| crystal | space group | theory | permittivity at 633 nm (ε1) | permittivity at 633 nm (ε2) |
|---|---|---|---|---|
| tetragonal SrN2 | I4/mmm | r²SCAN | -8.7 | 10 |
| trigonal Ti6O | P-31m | r²SCAN | 3.4 | 26 |
| tetragonal Sn3CuNi4La2 | P-4m2 | r²SCAN | -3.3 | 13 |
| Mg2Pt9Sn | P4/mmm | r²SCAN | 2.0 | 35 |
| PrRuGe | P4/nmm | r²SCAN | 8.6 | 17 |
| tetragonal BiPd5Se2 | I4/mmm | r2SCAN+rVV10 | 7.0 | 22 |
| tetragonal AlNi6Hf | P4/mmm | r²SCAN | -7.2 | 37 |
| Mg8NiAg2 | C2/m | r²SCAN | -21 | 23 |
| orthorhombic Zn5RuTi6 | Cmmm | r²SCAN | -0.69 | 25 |
| CaLa4Zn5 | P4/mmm | r²SCAN | -5.8 | 20 |
| Sr2MgRh2 | Immm | r²SCAN | -1.1 | 15 |
| monoclinic Ca2SrSi6 | C2/m | r²SCAN | 14 | 14 |
| tetragonal Au5Sb4 | I4/m | r2SCAN+rVV10 | -15 | 22 |
| monoclinic Mo2SbS2 | P21/m | r²SCAN | 15 | 8.9 |
| cubic GaMn5S8 | F-43m | r²SCAN | 3.0 | 4.0 |
| monoclinic Y4GePTe2 | P2/m | r2SCAN+rVV10 | 7.3 | 9.2 |
| cubic Ru2MnNb | Fm-3m | r²SCAN | 13 | 30 |
| Ba2Au6SiBi | R-3m | r²SCAN | -4.7 | 19 |
| rhombohedral Au2PtPd | R3m | r²SCAN | -10 | 21 |
| tetragonal InTiHf2B | P4/mmm | r²SCAN | 16 | 17 |
| Sc2Pt | Pnma | r²SCAN | -0.21 | 19 |
| SrIrZn2 | Cmcm | r²SCAN | -6.6 | 21 |
| ScRhAu2 | P4/mmm | r²SCAN | 1.1 | 40 |
| CuCoIrS4 | Imma | r²SCAN | 11 | 11 |
| Ga5Sn | Cmmm | r²SCAN | -54 | 29 |
| orthorhombic Bi3Pd2Ba3 | Cmcm | r2SCAN+rVV10 | 5.1 | 9.2 |
| orthorhombic InZnSb | Pnma | r2SCAN+rVV10 | 1.1 | 53 |
| Sc5IrAu2 | Pbam | r²SCAN | 0.31 | 17 |
| tetragonal SnAlMg2 | I4/mmm | r²SCAN | -31 | 38 |
| orthorhombic Al3RhMg | Pnma | r²SCAN | -11 | 24 |
| trigonal ZnAg2Mg6 | P-3m1 | r²SCAN | -31 | 21 |
| tetragonal Cu2NbZrSi4 | P4mm | r²SCAN | 4.3 | 31 |